First-principles data

According to HSE06-D3(BJ)//r2SCAN+rVV10, the etch step (*Ge)(*GeH)2GeBr + HBr(g) → (*GeH)2GeBr2 + *GeH (HBr breaking the Ge-Ge back bond) on slab of Ge(110) whose top-layer atoms are each capped with one H (computational cell spanning 1.36 nm² in the surface plane) (remark: r2SCAN+rVV10 missed its lab check on barriers) has a forward barrier from the adsorbed state of 1.98 eV, an E(TS) − E(separated reactants) of 1.72 eV and a reverse activation energy of 1.90 eV.